DFT results

crystal	space group	system	method	remark	result
conversion of the SiCl3OC(CH3)(CHC(CH3)(O)) adsorbate to acetylacetonate and SiCl3 adspecies at the Si-terminated (011) face of IrSi (Miller indices for a unit cell with b < a < c)	-	acac: acetylacetonate	harmonic transition-state theory on rev-vdW-DF2	this method missed its lab check on barriers; a lower, chelated state may have been missed	200 °C forward rate constant, log10(k/s⁻¹) -4.3; 300 °C forward rate constant, log10(k/s⁻¹) -1.1; 400 °C forward rate constant, log10(k/s⁻¹) 1.1
clean (110) surface of molybdenum	-	bis(tert-butylimido)bis(dimethylamido)molybdenum adsorbed on a full inhibitor layer of (dimethylamino)trimethylsilane (bound by SiMe3(NMe2) → SiC5H14N* + ½ H2; 2.0 per nm²), less one molecule per cell,, 1.54 nm² cell	r2SCAN+rVV10	not checked against measurements	adsorption energy for molecular (undissociated) adsorption, negative if favorable -3.26 eV
a-InGaZnO4 at a low density of 5.24 g/cm³	-	O atom (bonded to 1 In and 2 Ga; 3.52 Å from the defect) at an O vacancy holding two H (charge 0; as two H on metals; the missing O was bonded to 2 Ga and 1 Zn; nearest metals Ga at 1.7 Å, Ga at 1.9 Å, Zn at 3.4 Å, In at 3.9 Å and Ga at 4.1 Å)	HSE06 on r2SCAN geometries	such values missed their lab check; a learned potential made the glass	¹⁷O quadrupolar coupling constant C_Q 6.00 MHz
CHNH adsorbed on Si-terminated ZrSi2(021) (axes c < a < b)	-	-	optB88-vdW//rev-vdW-DF2	the same calculation in rev-vdW-DF2 missed its lab check	formation energy relative to CH4(g), NH3(g) and H2(g) 0.89 eV
(0001) face of ruthenium with 25% of its hcp hollows filled by oxygen in a 2×2 superstructure	-	surface Ru atom (bonded to O and 9 Ru, and to I of the adsorbate; 1.1 Å below the adsorbate-free surface's top heavy atom; one of 4 alike) beside reacted SiI4 (split into ISi (on O and Ru) and 3 × I (on Ru)), coverage 0.99 per nm²	RPBE ΔSCF on r2SCAN+rVV10 geometries	its lab check passed, but had no case like this; other products may be lower	Ru 3d5/2 binding energy (referenced to the Fermi level, calibrated to one measured line) 280.02 eV; Ru 3d5/2 binding energy shift relative to the substrate peak 0.03 eV
interstitial F at the coincidence interface of C54 TiSi2(001) with Ta-terminated WC-type TaN(0001)	-	one solute atom per 1.38 nm², matched at 7:19 surface cells, rotated by 4.2°, TaN strained by -1.2% and -1.8%, with a the shortest axis and c the longest	RPBE	the same calculation in r2SCAN missed its lab check; an idealized interface, with no sites tried inside the TaN; the conductor would break within itself first	Rice-Wang embrittlement energy per solute atom, signed negative for embrittlers and positive for cohesion enhancers, solute ending up on the TiSi2 fracture surface -2.20 eV
clean Ru(0001) vs. amorphous Al2O3 with 7.2 OH/nm²	-	initial uptake of isopropoxodimethylaluminium after the inhibitor acetic acid (100 Pa; a full layer wherever it stays), precursor at 10 Pa	transition-state theory on rev-vdW-DF2//r2SCAN+rVV10 (no better than guessing on published processes)	this method missed its lab check on sticking probabilities; first steps on ideal surfaces, not a film's selectivity; one patch of a glass that a learned potential made; the limits are for a further step that takes 1 s or no time; the slab has a lower form; this approach missed its lab check on selectivity; uptake on Al2O3 may be too low; uptake on Ru(0001) may be too low	lower limit of log10 of the uptake-rate ratio Ru(0001)/Al2O3 at 150 °C 5.3; lower limit of log10 of the uptake-rate ratio Ru(0001)/Al2O3 at 250 °C 4.9; lower limit of log10 of the uptake-rate ratio Ru(0001)/Al2O3 at 350 °C 3.8; upper limit of the common logarithm of the uptake rate on Ru(0001) divided by that on Al2O3, 150 °C 7.6; upper limit of the common logarithm of the uptake rate on Ru(0001) divided by that on Al2O3, 250 °C 6.8; upper limit of the common logarithm of the uptake rate on Ru(0001) divided by that on Al2O3, 350 °C 5.4
gas-phase dissociative ionization e⁻ + SiH3(OEt) → SiH3⁺ + OEt + 2 e⁻	-	-	PBE0-D3(BJ)//ωB97X-D3(BJ)	not checked against measurements; a structure keeps a stray imaginary mode	thermochemical threshold Eth(0 K) 12.61 eV
gas-phase dissociative ionization e⁻ + BMe2(NSi2H6) → BMe2⁺ + NSi2H6 + 2 e⁻	-	-	ωB97M-V//ωB97X-D3(BJ)	not checked against measurements	thermochemical threshold Eth(0 K) 11.68 eV
amorphous SiO2 surface bearing 4.1 OH groups per nm²	-	reaction [C6H4N3]* + Ru(tmm)(CO)3 → [C6H4N3]Ru(tmm)(CO)2* + CO (Ru(tmm)(CO)3 = tricarbonyl(trimethylenemethane)ruthenium) at a full inhibitor layer of benzotriazole (bound by benzotriazole + OH* → C6H4N3* + H2O; 2.1 per nm²), less one molecule per cell,, 1.45 nm² cell	r2SCAN+rVV10	not checked against measurements; one patch of a glass that a learned potential made; the reference layer relaxed to a lower form; the slab has a lower form	energy change of reaction from isolated reactants to adsorbed products 0.75 eV; E(separated products) − E(separated reactants) 0.93 eV
Cl_O defect in a-In-Ga-Zn-O with a cation ratio of In:Ga:Zn = 1:3:2	-	at an O site originally bonded to Ga at 1.89 Å, Zn at 1.99 Å, Zn at 1.99 Å, Zn at 2.00 Å, Fermi level at the conduction band minimum, against ½Cl2 and ½O2	HSE06 (relaxed in HSE06)	a learned potential made the glass; not checked against measurements; one site in one model; the ion has left its site, so it's more like an interstitial near a neutral vacancy; includes a lasting rearrangement of the glass	E_f (q = -1) 3.46 eV
[Mn(OH)(H2O)5]2+ = [Mn(OH)2(H2O)4]+ + H+ (aqueous)	-	-	PBE0-D3(BJ)/SMD//B3LYP-D4 with no outer waters and a literature proton hydration energy	the same calculation in ωB97M-V/SMD missed its lab check; the method's mean absolute error on like measurements is 4.1 log units	acidity constant pK_a at 25 °C 0.3
titanium trialuminide (TiAl3)	I4/mmm, No. 139	vacancy-assisted Zn migration, on Al's site, paired with a vacancy of Al	r2SCAN	not checked against measurements; the host rearranges differently round the pair and the lone vacancy	vacancy–solute binding energy, positive for attraction 0.16 eV
3C-carborundum	-	Si-site Pd (Pd_Si), charge +2	r2SCAN	-	interatomic separation r(Pd-C) for the 4 C atoms closest to Pd 2.02 Å; Pd–C bond-stretching force constant (4 nearest C neighbours) 7.4 eV/Å²
cubic BAs	F-43m	Sb on B's site	r2SCAN with HSE06 band edges	an unsure finite-size correction	zero-phonon line energy E_ZPL for capture of a hole by the defect with charge +1 0.94 eV; reorganization energy for hole capture by the q = +1 defect 0.09 eV; mean phonon energy of the q → q + 1 hole-capture transition with q = +1 45 meV; lower bound on the HR factor for hole capture at charge +1 2.1; classical hole capture barrier (q = +1) 1.94 eV; photoluminescence linewidth at room temperature for recombination of a valence-band hole with the defect in charge state +1 0.18 eV
bare CoSi2(111), ending in a Si-Co-Si trilayer	-	surface Co atom (bonded to 7 Si, and to Zr of the adsorbate; 0.6 Å below the adsorbate-free surface's top heavy atom; one of 3 alike) beside intact adsorbed Zr(NEtMe)4, coverage 0.91 per nm²	PBEsol ΔSCF on r2SCAN+rVV10 geometries	its lab check passed, but had no case like this	Co 2p3/2 binding energy shift relative to the substrate peak -0.15 eV